scheelite-type sodium dysprosium double tungstate (space group I-4) / the study of doping limits (r²SCAN, against HSE06's band edges) / lowest Fermi level attainable by p-type doping, referenced to the VBM 2.28 eV
Rb3Sn4 (space group Immm) / r²SCAN / bulk elastic modulus 17 GPa
CaNdIn (space group P63/mmc) / r²SCAN / elastic shear modulus 29 GPa / elastic modulus (E) 71 GPa
nitryl hexafluoroantimonate (space group Cmmm) / HSE06 / computed minimum vertical gap between the valence and conduction bands 5.83 eV / computed Eg^SOC 5.75 eV
ordered Mg0.5Cd0.25Zn0.25S (space group I-42m) / HSE06 / minimum swap energy ΔE_swap over pairs of unlike atoms 0.02 eV
SrAcIn4Bi4 (space group P-3m1) / r²SCAN+rVV10 / elastic shear modulus 7 GPa / elastic modulus (E) 19 GPa
(041)-oriented Y6RhAg5 surface (space group Cmmm) / r²SCAN / WF 2.93 eV
SrZn4O5 (space group P3m1) / r²SCAN (remark: or more) / largest principal effective mass of holes 50 m_e
La4SnI5 (space group C2/m) / r²SCAN+rVV10 / computed bandgap energy 0.00 eV
Ti2SnO5 (space group P21/m) / r²SCAN / ρ 4.37 g/cm³ / energy above the lowest-energy combination of other phases 102 meV/atom / E_coh 6.10 eV atom⁻¹
(211)-oriented Heusler Ni2NbAl surface, spin-paired calculation / r²SCAN / surface energy per unit area 2.35 J m-2
NaGe2VO6 (space group C2/c) / r²SCAN+U / largest atom-resolved magnetic moment 1.52 μ_B / saturation magnetisation μ_0M_s 0.00 T / energetic preference for ferromagnetism over the lowest-lying alternative ordering -3 meV per magnetic atom
KSbCl4 (space group P2/c) / vdW-DF3-opt2 / ρ 2.87 g/cm³ / energy above the lowest-energy combination of other phases 15 meV/atom
WCo7 (space group P-6m2) / r²SCAN / largest atom-resolved magnetic moment 2.03 μ_B / saturation magnetisation μ_0M_s 1.15 T / modulus of the electron spin polarization P(EF) 50 % / energetic preference for ferromagnetism over the lowest-lying alternative ordering 64 meV per magnetic atom
(310)-oriented NaHf4N5 surface (space group I4/m) / r²SCAN / surface energy per unit area 1.43 J m-2
(001)-oriented ThCr2Si2-type YIr2Si2 surface / r²SCAN / WF 2.84 eV